DFT results

| Formula | Space group | System | Theory | Remark | Result |
|---|---|---|---|---|---|
| Ag2InAlO4 | P-3m1 | electrons | r2SCAN + spin-orbit coupling | The undoped crystal's own electrons and holes change the coefficient by 10 μV/K or more up to 10¹⁸ per cm³ at 900 K, and the second set's often at heavier doping and lower temperature too. Those values hang on the gap, and on giving electrons and holes the same relaxation time. r2SCAN usually makes a gap too narrow. HSE06 gives these bands a gap of 2.03 eV | thermoelectric power at 900 K and a carrier density of 1e+18 cm⁻³ -499 uV/K; thermoelectric power at 900 K and a carrier density of 1e+19 cm⁻³ -323 uV/K; thermoelectric power at 900 K and a carrier density of 1e+20 cm⁻³ -143 uV/K |
| rhombohedral As₂Cu₃K₃ | R3̄m, rhombohedral | conduction electrons | HSE06 + spin-orbit coupling | - | thermoelectric power at 900 K and a carrier density of 1e+18 cm⁻³ -672 uV/K; thermoelectric power at 900 K and a carrier density of 1e+19 cm⁻³ -474 uV/K; thermoelectric power at 900 K and a carrier density of 1e+20 cm⁻³ -280 uV/K; thermoelectric power at 900 K and a carrier density of 1e+21 cm⁻³ -115 uV/K |
| triclinic Se₃SiTl₂ | P1̄, triclinic | hole-type charge carriers | r2SCAN + spin-orbit coupling | - | thermoelectric power at 900 K and a carrier density of 1e+18 cm⁻³ 707 uV/K; thermoelectric power at 900 K and a carrier density of 1e+19 cm⁻³ 509 uV/K; thermoelectric power at 900 K and a carrier density of 1e+20 cm⁻³ 313 uV/K; thermoelectric power at 900 K and a carrier density of 1e+21 cm⁻³ 131 uV/K |
| monoclinic ordered AgGaTe₀.₅Se₁.₅ | C2, monoclinic | conduction electrons | r2SCAN + spin-orbit coupling | - | thermoelectric power at 900 K and a carrier density of 1e+18 cm⁻³ -346 uV/K; thermoelectric power at 900 K and a carrier density of 1e+19 cm⁻³ -174 uV/K; thermoelectric power at 900 K and a carrier density of 1e+20 cm⁻³ -64 uV/K |
| cubic O₇Pt₂Sc₂ | Fd3̄m, cubic | hole-type charge carriers | r2SCAN + spin-orbit coupling | - | thermoelectric power at 900 K and a carrier density of 1e+18 cm⁻³ 837 uV/K; thermoelectric power at 900 K and a carrier density of 1e+19 cm⁻³ 639 uV/K; thermoelectric power at 900 K and a carrier density of 1e+20 cm⁻³ 440 uV/K; thermoelectric power at 900 K and a carrier density of 1e+21 cm⁻³ 241 uV/K |
| monoclinic Bi₂Ge₃S₆ | C2/m, monoclinic | hole-type charge carriers | HSE06 + spin-orbit coupling | - | thermoelectric power at 900 K and a carrier density of 1e+18 cm⁻³ -85 uV/K; thermoelectric power at 900 K and a carrier density of 1e+19 cm⁻³ 163 uV/K; thermoelectric power at 900 K and a carrier density of 1e+20 cm⁻³ 235 uV/K; thermoelectric power at 900 K and a carrier density of 1e+21 cm⁻³ 81 uV/K |
| Ca3AsCl3 | Pm-3m | holes | HSE06 + spin-orbit coupling | - | thermoelectric power at 900 K and a carrier density of 1e+18 cm⁻³ 632 uV/K; thermoelectric power at 900 K and a carrier density of 1e+19 cm⁻³ 434 uV/K; thermoelectric power at 900 K and a carrier density of 1e+20 cm⁻³ 246 uV/K; thermoelectric power at 900 K and a carrier density of 1e+21 cm⁻³ 112 uV/K |
| monoclinic CdMg₂O₃ | Cc, monoclinic | hole-type charge carriers | r2SCAN + spin-orbit coupling | - | thermoelectric power at 900 K and a carrier density of 1e+18 cm⁻³ 856 uV/K; thermoelectric power at 900 K and a carrier density of 1e+19 cm⁻³ 657 uV/K; thermoelectric power at 900 K and a carrier density of 1e+20 cm⁻³ 459 uV/K; thermoelectric power at 900 K and a carrier density of 1e+21 cm⁻³ 263 uV/K |
| Cu2CdSiS4 | I-42m | electrons | r2SCAN + spin-orbit coupling | - | thermoelectric power at 900 K and a carrier density of 1e+18 cm⁻³ -452 uV/K; thermoelectric power at 900 K and a carrier density of 1e+19 cm⁻³ -259 uV/K; thermoelectric power at 900 K and a carrier density of 1e+20 cm⁻³ -108 uV/K |
| stannite Ag₂CdSe₄Sn | - | hole-type charge carriers | HSE06 + spin-orbit coupling | - | thermoelectric power at 900 K and a carrier density of 1e+18 cm⁻³ 192 uV/K; thermoelectric power at 900 K and a carrier density of 1e+19 cm⁻³ 480 uV/K; thermoelectric power at 900 K and a carrier density of 1e+20 cm⁻³ 300 uV/K; thermoelectric power at 900 K and a carrier density of 1e+21 cm⁻³ 144 uV/K |
| orthorhombic INbO₂ | Pnma, orthorhombic | conduction electrons | r2SCAN + spin-orbit coupling | The undoped crystal's own electrons and holes change the coefficient by 10 μV/K or more up to 10¹⁸ per cm³ at 900 K, and the second set's often at heavier doping and lower temperature too. Those values hang on the gap, and on giving electrons and holes the same relaxation time. r2SCAN usually makes a gap too narrow. HSE06 gives these bands a gap of 1.67 eV | thermoelectric power at 900 K and a carrier density of 1e+18 cm⁻³ -629 uV/K; thermoelectric power at 900 K and a carrier density of 1e+19 cm⁻³ -520 uV/K; thermoelectric power at 900 K and a carrier density of 1e+20 cm⁻³ -330 uV/K; thermoelectric power at 900 K and a carrier density of 1e+21 cm⁻³ -168 uV/K |
| rhombohedral Ba₃Se₈V₂ | R3̄m, rhombohedral | hole-type charge carriers | r2SCAN + spin-orbit coupling | The undoped crystal's own electrons and holes change the coefficient by 10 μV/K or more up to 10¹⁸ per cm³ at 900 K, and the second set's often at heavier doping and lower temperature too. Those values hang on the gap, and on giving electrons and holes the same relaxation time. r2SCAN usually makes a gap too narrow. HSE06 gives these bands a gap of 1.50 eV | thermoelectric power at 900 K and a carrier density of 1e+18 cm⁻³ 512 uV/K; thermoelectric power at 900 K and a carrier density of 1e+19 cm⁻³ 441 uV/K; thermoelectric power at 900 K and a carrier density of 1e+20 cm⁻³ 256 uV/K; thermoelectric power at 900 K and a carrier density of 1e+21 cm⁻³ 121 uV/K |
| hexagonal sodium arsenide | P6₃/mmc, hexagonal | hole-type charge carriers | HSE06 + spin-orbit coupling | - | thermoelectric power at 900 K and a carrier density of 1e+18 cm⁻³ -180 uV/K; thermoelectric power at 900 K and a carrier density of 1e+19 cm⁻³ 505 uV/K; thermoelectric power at 900 K and a carrier density of 1e+20 cm⁻³ 374 uV/K; thermoelectric power at 900 K and a carrier density of 1e+21 cm⁻³ 194 uV/K |
| orthorhombic CuInSSe₂Zr | Cmcm, orthorhombic | hole-type charge carriers | r2SCAN + spin-orbit coupling | The undoped crystal's own electrons and holes change the coefficient by 10 μV/K or more up to 10¹⁸ per cm³ at 600 K and up to 10¹⁹ at 900 K, and the second set's often at heavier doping and lower temperature too. Those values hang on the gap, and on giving electrons and holes the same relaxation time. r2SCAN usually makes a gap too narrow. HSE06 gives these bands a gap of 0.79 eV | thermoelectric power at 900 K and a carrier density of 1e+18 cm⁻³ 29 uV/K; thermoelectric power at 900 K and a carrier density of 1e+19 cm⁻³ 193 uV/K; thermoelectric power at 900 K and a carrier density of 1e+20 cm⁻³ 233 uV/K; thermoelectric power at 900 K and a carrier density of 1e+21 cm⁻³ 108 uV/K |
| CaAuBi | F-43m | electrons | HSE06 + spin-orbit coupling | - | thermoelectric power at 900 K and a carrier density of 1e+18 cm⁻³ -77 uV/K; thermoelectric power at 900 K and a carrier density of 1e+19 cm⁻³ -77 uV/K; thermoelectric power at 900 K and a carrier density of 1e+20 cm⁻³ -79 uV/K; thermoelectric power at 900 K and a carrier density of 1e+21 cm⁻³ -57 uV/K |
| monoclinic OSb₂Se₂ | C2/m, monoclinic | conduction electrons | HSE06 + spin-orbit coupling | - | thermoelectric power at 900 K and a carrier density of 1e+18 cm⁻³ -634 uV/K; thermoelectric power at 900 K and a carrier density of 1e+19 cm⁻³ -438 uV/K; thermoelectric power at 900 K and a carrier density of 1e+20 cm⁻³ -239 uV/K; thermoelectric power at 900 K and a carrier density of 1e+21 cm⁻³ -46 uV/K |
| alpha-lithium nitridovanadate | - | conduction electrons | HSE06 + spin-orbit coupling | - | thermoelectric power at 900 K and a carrier density of 1e+18 cm⁻³ -708 uV/K; thermoelectric power at 900 K and a carrier density of 1e+19 cm⁻³ -509 uV/K; thermoelectric power at 900 K and a carrier density of 1e+20 cm⁻³ -312 uV/K; thermoelectric power at 900 K and a carrier density of 1e+21 cm⁻³ -130 uV/K |
| tetragonal C₈N₈Ni₂W | I4/mcm, tetragonal | conduction electrons | r2SCAN + spin-orbit coupling | The undoped crystal's own electrons and holes change the coefficient by 10 μV/K or more up to 10¹⁸ per cm³ at 900 K, and the second set's often at heavier doping and lower temperature too. Those values hang on the gap, and on giving electrons and holes the same relaxation time. r2SCAN usually makes a gap too narrow | thermoelectric power at 900 K and a carrier density of 1e+18 cm⁻³ -454 uV/K; thermoelectric power at 900 K and a carrier density of 1e+19 cm⁻³ -529 uV/K; thermoelectric power at 900 K and a carrier density of 1e+20 cm⁻³ -335 uV/K; thermoelectric power at 900 K and a carrier density of 1e+21 cm⁻³ -140 uV/K |
| orthorhombic cesium guanidinate | Pnma, orthorhombic | conduction electrons | r2SCAN + spin-orbit coupling | - | thermoelectric power at 900 K and a carrier density of 1e+18 cm⁻³ -767 uV/K; thermoelectric power at 900 K and a carrier density of 1e+19 cm⁻³ -568 uV/K; thermoelectric power at 900 K and a carrier density of 1e+20 cm⁻³ -369 uV/K; thermoelectric power at 900 K and a carrier density of 1e+21 cm⁻³ -166 uV/K |
| pavonite (AgBi₃S₅) | - | hole-type charge carriers | r2SCAN + spin-orbit coupling | The undoped crystal's own electrons and holes change the coefficient by 10 μV/K or more up to 10¹⁹ per cm³ at 600 K and up to 10²⁰ at 900 K, and the second set's often at heavier doping and lower temperature too. Those values, of which some even have their sign reversed, hang on the gap, and on giving electrons and holes the same relaxation time. r2SCAN usually makes a gap too narrow. HSE06 gives these bands a gap of 0.64 eV | thermoelectric power at 900 K and a carrier density of 1e+18 cm⁻³ -55 uV/K; thermoelectric power at 900 K and a carrier density of 1e+19 cm⁻³ 40 uV/K; thermoelectric power at 900 K and a carrier density of 1e+20 cm⁻³ 279 uV/K; thermoelectric power at 900 K and a carrier density of 1e+21 cm⁻³ 132 uV/K |
| fergusonite yttrium niobate | - | hole-type charge carriers | r2SCAN + spin-orbit coupling | - | thermoelectric power at 900 K and a carrier density of 1e+18 cm⁻³ 807 uV/K; thermoelectric power at 900 K and a carrier density of 1e+19 cm⁻³ 608 uV/K; thermoelectric power at 900 K and a carrier density of 1e+20 cm⁻³ 411 uV/K; thermoelectric power at 900 K and a carrier density of 1e+21 cm⁻³ 224 uV/K |
| orthorhombic BaO₇Te₂Zn | Ama2, orthorhombic | conduction electrons | HSE06 + spin-orbit coupling | - | thermoelectric power at 900 K and a carrier density of 1e+18 cm⁻³ -685 uV/K; thermoelectric power at 900 K and a carrier density of 1e+19 cm⁻³ -486 uV/K; thermoelectric power at 900 K and a carrier density of 1e+20 cm⁻³ -287 uV/K; thermoelectric power at 900 K and a carrier density of 1e+21 cm⁻³ -87 uV/K |
| Cd3O2S | Cc | electrons | r2SCAN + spin-orbit coupling | The undoped crystal's own electrons and holes change the coefficient by 10 μV/K or more up to 10¹⁸ per cm³ at 600 K and up to 10¹⁸ at 900 K, and the second set's often at heavier doping and lower temperature too. Those values hang on the gap, and on giving electrons and holes the same relaxation time. r2SCAN usually makes a gap too narrow. HSE06 gives these bands a gap of 1.14 eV | thermoelectric power at 900 K and a carrier density of 1e+18 cm⁻³ -204 uV/K; thermoelectric power at 900 K and a carrier density of 1e+19 cm⁻³ -171 uV/K; thermoelectric power at 900 K and a carrier density of 1e+20 cm⁻³ -70 uV/K |
| monoclinic Bi₂MgS₄ | C2/m, monoclinic | conduction electrons | r2SCAN + spin-orbit coupling | - | thermoelectric power at 900 K and a carrier density of 1e+18 cm⁻³ -652 uV/K; thermoelectric power at 900 K and a carrier density of 1e+19 cm⁻³ -455 uV/K; thermoelectric power at 900 K and a carrier density of 1e+20 cm⁻³ -257 uV/K; thermoelectric power at 900 K and a carrier density of 1e+21 cm⁻³ -82 uV/K |
| orthorhombic AlF₅Tl₂ | Cmcm, orthorhombic | hole-type charge carriers | r2SCAN + spin-orbit coupling | - | thermoelectric power at 900 K and a carrier density of 1e+18 cm⁻³ 709 uV/K; thermoelectric power at 900 K and a carrier density of 1e+19 cm⁻³ 511 uV/K; thermoelectric power at 900 K and a carrier density of 1e+20 cm⁻³ 317 uV/K; thermoelectric power at 900 K and a carrier density of 1e+21 cm⁻³ 153 uV/K |
| monoclinic GeKS₄Y | P2₁, monoclinic | hole-type charge carriers | r2SCAN + spin-orbit coupling | - | thermoelectric power at 900 K and a carrier density of 1e+18 cm⁻³ 722 uV/K; thermoelectric power at 900 K and a carrier density of 1e+19 cm⁻³ 524 uV/K; thermoelectric power at 900 K and a carrier density of 1e+20 cm⁻³ 328 uV/K; thermoelectric power at 900 K and a carrier density of 1e+21 cm⁻³ 148 uV/K |
| NiHf2S4 | Cm | electrons | r2SCAN + spin-orbit coupling | The undoped crystal's own electrons and holes change the coefficient by 10 μV/K or more up to 10¹⁸ per cm³ at 300 K, up to 10¹⁹ at 600 K and up to 10²⁰ at 900 K, and the second set's often at heavier doping and lower temperature too. Those values hang on the gap, and on giving electrons and holes the same relaxation time. r2SCAN usually makes a gap too narrow. HSE06 gives these bands a gap of 0.88 eV | thermoelectric power at 900 K and a carrier density of 1e+18 cm⁻³ -58 uV/K; thermoelectric power at 900 K and a carrier density of 1e+19 cm⁻³ -94 uV/K; thermoelectric power at 900 K and a carrier density of 1e+20 cm⁻³ -260 uV/K; thermoelectric power at 900 K and a carrier density of 1e+21 cm⁻³ -154 uV/K |
| Ca4Nb2O9 | P21/c | electrons | r2SCAN + spin-orbit coupling | - | thermoelectric power at 900 K and a carrier density of 1e+18 cm⁻³ -754 uV/K; thermoelectric power at 900 K and a carrier density of 1e+19 cm⁻³ -555 uV/K; thermoelectric power at 900 K and a carrier density of 1e+20 cm⁻³ -358 uV/K; thermoelectric power at 900 K and a carrier density of 1e+21 cm⁻³ -166 uV/K |
| orthorhombic AgS₄ScSn | Imma, orthorhombic | conduction electrons | HSE06 + spin-orbit coupling | - | thermoelectric power at 900 K and a carrier density of 1e+18 cm⁻³ -442 uV/K; thermoelectric power at 900 K and a carrier density of 1e+19 cm⁻³ -273 uV/K; thermoelectric power at 900 K and a carrier density of 1e+20 cm⁻³ -124 uV/K |
| orthorhombic O₅Sr₂Zn₃ | Immm, orthorhombic | conduction electrons | HSE06 + spin-orbit coupling | - | thermoelectric power at 900 K and a carrier density of 1e+18 cm⁻³ -502 uV/K; thermoelectric power at 900 K and a carrier density of 1e+19 cm⁻³ -307 uV/K; thermoelectric power at 900 K and a carrier density of 1e+20 cm⁻³ -134 uV/K |
| calcite-type magnesium carbonate | - | conduction electrons | HSE06 + spin-orbit coupling | - | thermoelectric power at 900 K and a carrier density of 1e+18 cm⁻³ -712 uV/K; thermoelectric power at 900 K and a carrier density of 1e+19 cm⁻³ -514 uV/K; thermoelectric power at 900 K and a carrier density of 1e+20 cm⁻³ -318 uV/K; thermoelectric power at 900 K and a carrier density of 1e+21 cm⁻³ -139 uV/K |
| monoclinic AgF₄Sc | P2₁/c, monoclinic | conduction electrons | HSE06 + spin-orbit coupling | - | thermoelectric power at 900 K and a carrier density of 1e+18 cm⁻³ -578 uV/K; thermoelectric power at 900 K and a carrier density of 1e+19 cm⁻³ -380 uV/K; thermoelectric power at 900 K and a carrier density of 1e+20 cm⁻³ -192 uV/K |